Calculated properties

Ca3NbO5 [No. 4] by r²SCAN => magnetic moment 0.00 μB/atom
Ni2Pd7Sb [P4/nmm] by r²SCAN (remark: the magnetic order is undecided) => magnetic moment 0.26 μB/atom
Ba2MoSnAs4 [No. 11] by r²SCAN => magnetic moment 0.00 μB/atom
V3C2 [No. 63] by r²SCAN => magnetic moment 0.00 μB/atom
CuMgMnPtSe4 [No. 164] by r2SCAN+rVV10 => magnetic moment 0.01 μB/atom
Zn2TeS [No. 31] by r2SCAN+rVV10 => magnetic moment 0.00 μB/atom
Cu5AgP2 [No. 123] by r2SCAN+rVV10 => magnetic moment 0.00 μB/atom
AcSbS3 [No. 19] by r2SCAN+rVV10 => magnetic moment 0.00 μB/atom
Ni2NbO5 [No. 2] by HSE => magnetic moment 0.00 μB/atom
YbYI5 [Cmcm] by r2SCAN+rVV10 (remark: the magnetic order is undecided) => magnetic moment 0.01 μB/atom
LiAl3B6O12(OH)4 [No. 160] by r²SCAN => magnetic moment 0.00 μB/atom
GaV3O8 [Cm] by r2SCAN+U (remark: the magnetic order is undecided) => magnetic moment 0.17 μB/atom
Li2MnSiO4(O2) [P21/m] by r²SCAN => magnetic moment 0.00 μB/atom
indium [No. 139] by r²SCAN => magnetic moment 0.00 μB/atom
YReNSeF2 [No. 71] by r2SCAN+rVV10 => magnetic moment 0.00 μB/atom
FeSc3O6 [P-1] by r2SCAN+U => magnetic moment 0.00 μB/atom
MnCo3GaAl [No. 156] by r²SCAN => magnetic moment 0.00 μB/atom
P4S10 [P63mc] by r2SCAN+rVV10 => magnetic moment 0.00 μB/atom
ferrous oxide [No. 14] by r²SCAN => magnetic moment 0.00 μB/atom
W3SiN6 [P-62m] by r²SCAN => magnetic moment 0.00 μB/atom
ZnPdGa2Te5 [No. 194] by r2SCAN+rVV10 => magnetic moment 0.00 μB/atom
WSbO5 [No. 4] by r2SCAN+rVV10 => magnetic moment 0.00 μB/atom
Ge2SbTe2 [No. 166] by vdW-DF3-opt2 => magnetic moment 0.00 μB/atom
SrGa2GeN4 [Pca21] by r²SCAN => magnetic moment 0.00 μB/atom
boric oxide [No. 43] by r²SCAN => magnetic moment 0.00 μB/atom
Ga2GeO5 [No. 15] by r²SCAN => magnetic moment 0.00 μB/atom
CoTiW2S6 [P312] by r2SCAN+rVV10 (remark: the magnetic order is undecided) => magnetic moment 0.07 μB/atom
Ba3Sc2N4 [No. 15] by r²SCAN => magnetic moment 0.00 μB/atom
CuInO(AsO4) [No. 62] by r2SCAN+rVV10 => magnetic moment 0.00 μB/atom
AgGa2As [No. 123] by r2SCAN+rVV10 => magnetic moment 0.00 μB/atom
TmNiP [No. 194] by r²SCAN (remark: 4f moments left out) => magnetic moment 0.00 μB/atom
CaMnZnP2 [No. 156] by r²SCAN => magnetic moment 0.00 μB/atom